How well do first-principles methods describe β-Dy?

Density. Calculations give 8.44 g/cm³ with r2SCAN. In the lab it is 8.23 g/cm³ (β bcc, 1654 K).